Simulation summary

[harmonic transition-state theory on r2SCAN+rVV10//rev-vdW-DF2] the reaction CH3C(O)O* → CH2C(O)O* + H* on Co(0001) (remark: the same calculation in rev-vdW-DF2 missed its lab check on barriers): log10 of the forward rate constant in s⁻¹ (200 °C) = 1.4, log10 of the forward rate constant in s⁻¹ (300 °C) = 3.2, log10 of the forward rate constant in s⁻¹ (400 °C) = 4.5, log10 of the backward rate constant in s⁻¹ (300 °C, per site at unit coverages) = 5.2
[transition-state theory on r2SCAN+rVV10 (no better than guessing on published processes)] adsorbate-free TiN(100) versus a-Si₃N₄ with coverages of 4.3 NH₂ nm⁻² and 4.3 NH nm⁻², initial uptake of tricarbonyl(1,3-cyclohexadiene)ruthenium after the inhibitor butanal (100 Pa; a layer with a one-molecule gap in each cell wherever it stays), precursor partial pressure 10 Pa (remark: this method missed its lab check on sticking probabilities; first steps on ideal surfaces, not a film's selectivity; one patch of a glass that a learned potential made; the limits are for a further step that takes 1 s or no time; the slab has a lower form; this approach missed its lab check on selectivity; uptake on TiN(100) is rough): lower limit of log10 of the uptake rate on TiN(100) over that on Si3N4 (150 °C) = -8.4, lower limit of log10 of the uptake rate on TiN(100) over that on Si3N4 (250 °C) = -7.0, lower limit of log10 of the uptake rate on TiN(100) over that on Si3N4 (350 °C) = -6.1, upper limit of log10 of the uptake rate on TiN(100) over that on Si3N4 (150 °C) = -5.2, upper limit of log10 of the uptake rate on TiN(100) over that on Si3N4 (250 °C) = -4.6, upper limit of log10 of the uptake rate on TiN(100) over that on Si3N4 (350 °C) = -4.2
[r²SCAN] zinc-blende SiC (3C, F-43m) with 6.25% Sb substitution on the C sublattice (3.0×10²¹ dopants/cm³), non-SOC calculation, ordered array of neutral impurities, host at its undoped r2SCAN lattice constants (remark: not checked against measurements): shift of the valence band edge on doping (aligned at the host's cores) = 0.620 eV, spectral weight kept by the valence band edge = 55 %, share of the valence band edge on Sb = 30 %, shift of the conduction band edge on doping (aligned at the host's cores) = -0.239 eV, spectral weight kept by the conduction band edge = 96 %, share of the conduction band edge on Sb = 8.0 %
[optB88-vdW//rev-vdW-DF2] the reaction SiClF3* → SiClF2* + F* on Si-terminated TaSi2(10-12) (remark: not checked against measurements): reaction energy (each species adsorbed separately) = -0.30 eV
[r²SCAN] amorphous In-Zn oxide (In:Zn = 1:2), Zn atom (bonded to 4 O at 1.90 to 2.15 Å), defect-free, quenched sample 2 (remark: such values missed their lab check; a learned potential made the glass): quadrupole coupling C_Q of ⁶⁷Zn = 25.8 MHz, field-gradient asymmetry η = 0.80
[r2SCAN+rVV10] hydroxylated m-ZrO₂(1̄11) slab carrying 4.5 bridging OH per nm², reaction Ru(tmm)(CO)3 → Ru(tmm)(CO)2* + CO (Ru(tmm)(CO)3 = tricarbonyl(trimethylenemethane)ruthenium) at a full inhibitor layer of 3-hexyne (bound by hexyne + H* → C6H11*; 3.0 per nm²), less one molecule per cell,, supercell area of 1.33 nm² (remark: not checked against measurements; the reference layer relaxed to a lower form; the separated products may be too high): reaction energy (from the separated reactants to the separated products) = 1.61 eV
[r²SCAN] InP (F4̄3m), slip by 1/2[11̄0] on the (111) plane, shuffle set, 2% biaxial compressive strain in the slip plane (remark: not checked against measurements): unstable stacking fault energy (relaxed only along the normal) = 954 mJ/m², fraction of the slip at the energy's maximum (relaxed only along the normal) = 0.5, greatest restoring stress (relaxed only along the normal) = 7.80 GPa
[HSE06 on r2SCAN geometries] SZn (F4̄3m), slip by 1/2[11̄0] on the (110) plane (remark: not checked against measurements): unstable stacking fault energy (relaxed only along the normal) = 1139 mJ/m²
[RPBE on rescaled rev-vdW-DF2 geometries] Hf in place of one Ru atom 2.3 Å below the stepped Ru(10-15) surface (remark: the same calculation in rev-vdW-DF2 missed its lab check on pure metals): substitution energy (Hf taken from solid Hf, Ru returned to solid Ru) = -1.07 eV, segregation energy (from the like site 3.9 Å deep, negative if this site is favored) = -0.21 eV
[ωB97M-V//ωB97X-D3(BJ)] gas-phase protolysis Cu(Me-amd) + N2H4 → Cu(NH2NH) + HMe-amd, HMe-amd: N,N'-dimethylacetamidine, Me-amd: N,N'-dimethylacetamidinate: Eckart tunneling factor at the highest transition state (100 °C) = 1, Eckart tunneling factor at the highest transition state (200 °C) = 1, Eckart tunneling factor at the highest transition state (300 °C) = 1, Eckart tunneling factor at the highest transition state (400 °C) = 1
[transition-state theory on HSE06-D3(BJ)//r2SCAN+rVV10 with a ωB97M-V cluster correction] otherwise H-covered Si(001) with a (2×1) reconstruction, reaction Si2H6(g) → SiH3* + SiH3* (dissociative adsorption) at the two atoms of one dimer (bare Si and bare Si), surface supercell of 2.36 nm² (remark: r2SCAN+rVV10 missed its lab check on barriers): log10 of the rate constant of crossing the barrier in s⁻¹ (from the adsorbed state, 800 °C) = 9.6, log10 of the rate constant of crossing the barrier in s⁻¹ (from the adsorbed state, 1000 °C) = 10.1
[optB88-vdW//rev-vdW-DF2] the reaction CH2NH2* → CHNH2* + H* on Al/Ni-terminated NiAl(110) (remark: not checked against measurements): reaction energy (each species adsorbed separately) = 0.26 eV
[B2GP-PLYP-D3(BJ)//ωB97X-D3(BJ)] breakup of a free Rh(OAc) molecule into atomic rhodium and OAc⁻ on electron capture (remark: not checked against measurements; a ground state's spin is unsure; an atom's spin-orbit lowering may be too small): thermochemical threshold energy at 0 K = 0.38 eV
[r²SCAN] erbium-doped HfO₂ in the polar Pca2_1 phase, Er on 6.25% of cation sites with compensating V_O on 1.56% of O sites, film orientation (001), -2% biaxial strain, Hf₃₀Er₂O₆₃ simulation cell, one quasi-random structure (remark: not checked against measurements): mean static permittivity (at fixed strain) = 20.1, static permittivity normal to the film (at fixed strain) = 21.7, mean optical permittivity = 4.67, static permittivity along the long axis a (at fixed strain) = 17.8, static permittivity along b (at fixed strain) = 20.8, static permittivity along the polar axis c (at fixed strain) = 21.7
[r2SCAN+rVV10 on rescaled rev-vdW-DF2 geometries] substitutional C at the Ta site 1.3 Å below the Al-terminated Al₃Ta(110) surface, optimized geometry has C off its nominal site (remark: the same calculation in rev-vdW-DF2 missed its lab check on pure metals): substitution energy (C taken from gaseous CH4 minus 2 H2, Ta returned to solid Ta) = 4.94 eV, segregation energy (from the like site 4.0 Å deep, negative if this site is favored) = -0.02 eV
[r2SCAN molecular dynamics] (0001) face of graphite, one impact of a neutral 5 eV Ar atom, incident angle 60° (0° = normal), undeflected path 1.38 Å from one C and 1.31 Å from a second, both in the topmost layer, sample at 0 K (remark: the total energy wasn't well conserved; one trajectory, not a mean): greatest recoil energy of any of the slab's C atoms = 0.22 eV
[rev-vdW-DF2] the reaction Al(C2H5)3Cl* + Ti(N(CH3)2)2Cl* → Ti(N(CH3)2)2(C2H5)Cl* + Al(C2H5)2Cl* on Al-terminated γ-TiAl(110) (remark: this method missed its lab check; DFT didn't follow the whole path): activation barrier from the separately adsorbed reactants = 1.20 eV
[PBEsol on HSE06 geometries] InGaZnO4 (P2/m), Ir on Ga's site, Ga and Zn ordered in rows, charge +1, spin 1/2, about Cs symmetry, nucleus: Ga with 5 O at 1.85 to 2.20 Å, 3.43 Å from the atom with the most spin, mean of 2 alike (remark: the isotropic part lacks core polarization): isotropic ⁶⁹Ga hyperfine coupling a = 126 MHz, axial ⁶⁹Ga hyperfine coupling b (A∥ = a + 2b) = 6.66 MHz
[PBEsol on r2SCAN geometries] GaN (P6₃mc), Te_N at the (112̄0) prismatic stacking fault, 1/2[11̄01] translation, in the +1 charge state (remark: not checked against measurements): segregation energy (on the site nearest the fault plane, negative if bound) = -0.897 eV
[TASK] a stack of amorphous HfO2 on amorphous InGaZnO4, interface 2 (remark: one small model of the interface; the same calculation in HSE06 missed its lab check): valence band offset (VBM of amorphous InGaZnO4 less that of amorphous HfO2) = -0.39 eV, conduction band offset (CBM of amorphous HfO2 less that of amorphous InGaZnO4) = 3.24 eV
[PBE0-D3(BJ)//ωB97X-D3(BJ)] gas-phase dissociative electron attachment e⁻ + Et2S2 → CH3CH2SSCH2 + CH3⁻, parent molecule: diethyl disulfide (remark: not checked against measurements): thermochemical threshold energy at 0 K = 3.55 eV
[rev-vdW-DF2] scission of surface-bound Al(CH₂CHCH₂)(C₂H₅)₂ into surface-bound Al(CH₂CHCH₂)(C₂H₅) and C₂H₅ on the Al/Ir termination of IrAl(110) (remark: this method puts whole depositions too far uphill): reaction energy (each species adsorbed separately) = -0.30 eV
[RPBE//rev-vdW-DF2] the reaction 1/2 [NiCl2]2(g) + 6 SiH2I2(g) → NiSi2(s) + 3 SiI4(g) + SiCl2(g) + 6 H2(g) (remark: this method missed its lab check, putting depositions too far uphill): electronic reaction energy = -1.28 eV, reaction free energy with each gas at 1 bar (200 °C) = -2.68 eV, reaction free energy with each gas at 1 bar (300 °C) = -2.92 eV, reaction free energy with each gas at 1 bar (400 °C) = -3.18 eV
[ωB97X-D3(BJ)] gas-phase silylation Ir(acac)(CO)2 + SiH2Cl2 → Ir(SiHCl2)(CO)2 + Hacac, Hacac: acetylacetone (enol), acac: acetylacetonate: transition-state entropy at 298 K and 1 bar (relative to the separated reactants, singlet path, step 1 of 2) = -171.3 J/(mol K), zero-point contribution to the transition-state enthalpy (relative to the separated reactants, singlet path, step 1 of 2) = 0.4 kJ/mol
[r²SCAN] NiSi (Pnma), Al-O pair (Al on Si's site and O off-centre on a vacant Ni site), MnP type structure, 96-site supercell (remark: not checked against measurements; may include binding to the vacancy beside O; only an order of magnitude, with no vibrational entropy): log10 of the equilibrium pairing constant (the pairs' concentration over the product of the lone atoms', all per host atom, in dilute solution at 100 °C) = 9.7, log10 of the equilibrium pairing constant (the pairs' concentration over the product of the lone atoms', all per host atom, in dilute solution at 400 °C) = 5.6
[ωB97X-D3(BJ)] gas-phase reaction Si(OCH3)3(CH2CH2CH3) + cyclo[OSiH2OSiH2OSiH2] → Si(OCH3)2(CH2CH2CH3)(OSiH2OSiH2OSiH2OCH3), second reactant: a molecular model of a siloxane ring of three Si; surface modeled: silica: Si-O distance (reacting bond in the first reactant) = 1.64 Å, Si-O Mayer bond order (reacting bond in the first reactant) = 1.21, Hirshfeld charge on the Si in the first reactant = 0.51 e, Si-O distance (reacting bond in the second reactant) = 1.64 Å, Si-O Mayer bond order (reacting bond in the second reactant) = 1.11, Hirshfeld charge on the Si at the reaction site in the second reactant = 0.51 e
[r2SCAN on r2SCAN+rVV10 geometries] clean AlN(101̄0), N atom (bonded to 2 C and Si, and to Al of the surface; one of 2 alike) of intact adsorbed SiMe2(NMe2)2, adsorbate coverage of 1.08 per nm² (remark: at best metastable, as a reacted form is lower): Bader charge of N (ground state) = -1.57 e, Bader charge of N (with the core hole, counting its charge) = -1.36 e, adsorbate's gain of Bader electrons with the core hole (which overstates the charge transfer) = 0.15
[GGA-PBEsol] rutile TiO2 with 1 Zr for Ti in 16 formula units, stress-free, space group Fmm2, the ideal rutile cell's axes a ≤ b (remark: the same calculation in PBEsol on the r2SCAN+rVV10 structure missed its lab check): optical permittivity along a = 7.14, optical permittivity along b = 7.14, optical permittivity along c = 8.43
[PBEsol ΔSCF on r2SCAN+rVV10 geometries] (101) surface of α-cristobalite SiO₂ with a single-silanol density of 4.9 nm⁻², Ga atom (bonded to 3 Cl, and to O of the surface) of intact adsorbed GaCl3, adsorbate coverage of 0.61 per nm² (remark: its lab check passed, but had no case like this; its calibration, in a metal, may not carry over): core-level Ga 2p3/2 binding energy (from the vacuum level of the adsorbate-free surface, calibrated to one measured line) = 1124.34 eV
[ωB97X-D3(BJ)] the gas-phase oxidative addition RhCl(CO) + NH3 → RhH(NH2)Cl(CO): reaction entropy at 298 K and 1 bar = -140.8 J/(mol K), zero-point contribution to the reaction enthalpy = 2.9 kJ/mol
[HSE] α-Al₂O₃, Mg substitutional on Al (MgAl), charge 0, spin 1/2, about C1 symmetry, nucleus: Al with 6 O at 1.83 to 2.05 Å, 2.05 Å from the atom with the most spin: quadrupole coupling eQVzz/h of ²⁷Al = 3.44 MHz, field-gradient asymmetry η = 0.65, net spin on the atom (in its Voronoi cell) = -0.005 electrons, net s spin on the atom (in its PAW sphere) = -0.001 electrons, net p spin on the atom (in its PAW sphere) = -0.002 electrons, net d spin on the atom (in its PAW sphere) = -0.001 electrons
[ωB97M-V//ωB97X-D3(BJ)] gas-phase dissociation SiCl2(OiPr)⁺ → SiCl2⁺ + OiPr (remark: not checked against measurements): dissociation energy at 0 K = 5.63 eV